{"compound": "zinc substituting for silicon near the interface of amorphous SiO₂ on amorphous InGaZnO₄", "system": "a-SiO₂ side, 0.5 Å from interface 2, site with 4 O nearest neighbors", "method": "r2SCAN", "remark": "one site in one model; shallow levels aren't counted; includes a wider rearrangement of the stack", "thermodynamically stable charge state with EF at the valence band maximum of amorphous InGaZnO₄ [e]": 0.00, "stable charge state at the CBM of amorphous InGaZnO₄ [e]": -2}